Calculated properties

- silicon, Ge<sub>Si</sub>-Cr<sub>i</sub> complex, charge +1, spin 5/2, about C2v symmetry, nucleus: Si with 3 Si at 2.33 to 2.41 Å, 1 Ge at 2.46 Å and 1 Cr at 2.49 Å, 2.49 Å from the atom with the most spin, mean of 2 alike: PBEsol on HSE06 geometries spin density integrated over the atom's Voronoi cell 0.126 electrons
- zinc-blende silicon carbide, B<sub>Si</sub>, 3C polytype, charge 0, spin 1/2, about C3v symmetry, nucleus: Si with 4 C at 1.89 Å, 3.47 Å from the atom with the most spin, mean of 3 alike: HSE spin density integrated over the atom's Voronoi cell -0.001 electrons, N<sub>p</sub>↑ − N<sub>p</sub>↓ in the atom's PAW sphere -0.001 electrons
- tetragonal rutile stannic oxide, N<sub>O</sub>, charge +2, spin 1/2, about C1 symmetry, nucleus: Sn with 5 O at 2.02 to 2.06 Å and 1 N at 2.25 Å, 2.25 Å from the atom with the most spin: DD-PBE0 on HSE06 geometries (remark: this charge is never the stable one) spin density integrated over the atom's Voronoi cell -0.004 electrons
- beta-Si3N4 (P63/m), Fe on Si's site, charge +1, spin 5/2, about Cs symmetry, nucleus: Si with 4 N at 1.72 to 1.74 Å, 3.1 Å from the atom with the most spin, mean of 2 alike: PBEsol on HSE06 geometries (remark: a state with opposed spins is lower; not HSE06's ground state; not a gapped ground state in this method) spin density integrated over the atom's Voronoi cell 0.012 electrons
- o-hafnium dioxide (No. 29), N<sub>O</sub>-V<sub>O</sub> complex, charge 0, spin 1/2, on the O site with 3 Hf at a mean 2.10 Å and the O site with 4 Hf at a mean 2.18 Å, about C1 symmetry, nucleus: Hf with 5 O at 2.03 to 2.24 Å and 1 N at 2.07 Å, 3.94 Å from the atom with the most spin: r2SCAN on HSE06 geometries (remark: the electron may be partly the host's own) spin density integrated over the atom's Voronoi cell 0.133 electrons
- α-quartz silicon dioxide, C<sub>O</sub>, charge 0, spin 1, about C1 symmetry, nucleus: Si with 3 O at 1.61 to 1.62 Å and 1 C at 1.79 Å, 1.79 Å from the atom with the most spin, the lower in isotropic coupling's size of 2 such: HSE spin density integrated over the atom's Voronoi cell 0.044 electrons, s-orbital spin population in the atom's PAW sphere -0.006 electrons, N<sub>p</sub>↑ − N<sub>p</sub>↓ in the atom's PAW sphere -0.004 electrons, integrated d spin density inside the atomic PAW sphere 0.018 electrons